With DFT-r2SCAN, we obtain for FeGa2Ti6O6 [C2/m] a shear modulus of 87 GPa and a Young's modulus of 223 GPa.

With DFT-r2SCAN, we obtain for Mn6Cu3Ga [P4mm] a shear modulus of 52 GPa and a Young's modulus of 132 GPa.

Calculations on tetragonal spinel MnO4V2 [I41/amd] with DFT-r2SCAN yield a shear modulus of 55 GPa and a Young's modulus of 150 GPa.

With r2SCAN+U, we obtain for LiO4V3 [P4122] a shear modulus of 99 GPa and a Young's modulus of 247 GPa.

Calculations on Al4MnN5 [I-4] with DFT-r2SCAN yield a shear modulus of 81 GPa and a Young's modulus of 214 GPa.

With DFT-r2SCAN, we obtain for YRhSb [P63mc] a shear modulus of 43 GPa and a Young's modulus of 114 GPa.

With DFT-r2SCAN, we obtain for MgSc2S4 [Fd-3m] a shear modulus of 29 GPa and a Young's modulus of 78 GPa.

With r2SCAN+U, we obtain for F3Fe [P42/mnm] a shear modulus of 21 GPa and a Young's modulus of 55 GPa.

Calculations on As2MnZn2 [Ibam] with DFT-r2SCAN yield a shear modulus of 25 GPa and a Young's modulus of 63 GPa.

Calculations on BiCr2O5 [P212121] with DFT-r2SCAN yield a shear modulus of 65 GPa and a Young's modulus of 160 GPa.

With r2SCAN+U, we obtain for MnO3Zr [R3c] a shear modulus of 75 GPa and a Young's modulus of 197 GPa.

With r2SCAN+U, we obtain for Li8Mn3O15Si4 [P21] a shear modulus of 48 GPa and a Young's modulus of 122 GPa.

With DFT-r2SCAN, we obtain for CsClO4 [P4/n] a shear modulus of 9 GPa and a Young's modulus of 23 GPa.

Calculations on Al4Co2MnZn [R-3m] with DFT-r2SCAN yield a shear modulus of 51 GPa and a Young's modulus of 135 GPa.

With r2SCAN+U+rVV10, we obtain for spinel MnFe2O4 [Fd-3m] a shear modulus of 64 GPa and a Young's modulus of 171 GPa.

With r2SCAN+rVV10, we obtain for OsSbTe [P21] a shear modulus of 90 GPa and a Young's modulus of 221 GPa.